First-principles data

We ran r²SCAN+rVV10 on the 180° domain wall on (100) in polar orthorhombic (Pca21) ZrO2 (with the tetragonal pattern kept and the polar layers in register, strained across the polar axis by -1.5% along a and 0% along b) (remark: not checked against measurements) and found that its domain wall formation energy per unit area is 208.1 mJ/m², its E_m of the whole wall for one step, with O retained in its cation tetrahedron is 53.0 mJ/m², its polarisation jump ΔP across the wall, oxygen not leaving its cation tetrahedron is 112.0 μC cm⁻² and its lattice expansion perpendicular to the wall plane is 1 pm.
We ran DFT (PBEsol) on the 180° domain wall on the (21-30) plane in wurtzite BeO (an IDB* with a kink every 2½ cells, whose step moves those kinks, at +2% biaxial strain across the polar axis) (remark: not checked against measurements) and found that its domain wall formation energy per unit area is 227.7 mJ/m², its domain-wall migration barrier per unit area is 164.5 mJ/m² and its difference in polarization between the domains on either side of the wall is 235.9 μC cm⁻².
We ran LDA on r²SCAN+rVV10 geometries on the 180° domain wall on the (11-20) plane in wurtzite Al0.083Ga0.917N (the armchair inversion boundary, one random arrangement of 240 sites) (remark: not checked against measurements) and found that its domain wall formation energy per unit area is 384 mJ/m² and its mean E_b for domain wall motion by one step, wall kept flat is 323 mJ/m².
When the 180° domain wall on the (10-10) plane in wurtzite AlN (the zigzag inversion boundary IDB*, at -4% biaxial strain across the polar axis) is calculated with HSE06 on r²SCAN+rVV10 geometries (remark: not checked against measurements), the domain wall formation energy per unit area is 291.7 mJ/m² and the domain-wall migration barrier per unit area is 811.2 mJ/m².